Calculated properties

Calculations on W2ZrS2Se4 (space group P3m1) with GFN1-xTB (tight binding) (remark: doubtful: it relaxed to a cell whose proportions differ from the given one's by over 8%) yield a calculated smallest direct gap of 0.400 eV. With HSE06, we obtain for MnS2 (space group P-3m1) (ε_biax = +3.6% in the (0001) plane, all other strains zero) a density of states within about 0.2 eV of the Fermi level of 0.120 states/eV per atom, a spin polarisation near the Fermi level of 99.97 % and a largest spin moment on one atom of 3.560 μB. Measurements on unstrained MnS2 (Pa-3) find an ordered moment of 5 μB (for Mn, 4.2 K). Calculations on Nb3VPt4Si4 (space group Pm) with PBEsol yield a formation energy of -0.80 eV per atom. Calculations on Y3Ni4Sn4 (space group Immm) with PBEsol yield a density of states within about 0.4 eV of the Fermi level of 0.679 states/eV per atom, a shear modulus (Hill average) of 47.36 GPa, a Young's modulus (Hill average) of 123.7 GPa, a Poisson's ratio (Hill average) of 0.305, a longitudinal speed of sound in a polycrystal of 4.684 km/s and a transverse speed of sound in a polycrystal of 2.479 km/s. With AM05, we obtain for K2N2F (space group C2/m) a density of states within about 0.2 eV of the Fermi level of 0.477 states/eV per atom. With HSE06, we obtain for Rb4CdAs2 (space group R-3m) (in the unit cell of K4CdAs2) a bulk modulus of 22 GPa. With PET-OMat-S (machine-learned potential), we obtain for Ni4CuSe8 (space group F-43m) a shear modulus (Hill average) of 21.63 GPa, a Young's modulus (Hill average) of 57.77 GPa, an elastic constant C11 of 79.97 GPa, an elastic constant C12 of 47.77 GPa, an elastic constant C44 of 26.36 GPa and a Poisson's ratio (Hill average) of 0.335. With r2SCAN+D3(BJ)-ATM, we obtain for C6H6N2O2 (space group Pna21) (pressurized to 4 GPa) (remark: doubtful: the cell isn't fully relaxed) a hole mass (harmonic mean over directions) of 4.569 m_e.